Simulation summary

interstitial C at the coincidence interface of Si-terminated CoSi2(111) with Si-terminated 3C-SiC(111), one solute atom per 1.10 nm², matched at 9:13 surface cells, rotated by 13.9°, SiC strained by 1.5% and 1.5% by PBEsol (remark: not checked against measurements; an idealized interface, with no sites tried inside the SiC; it's nearly two separate defects in one place) -> segregation energy from its most stable form, which pushes one Co off its site into an interstice, in bulk CoSi2 (negative if bound) (most stable site) -1.68 eV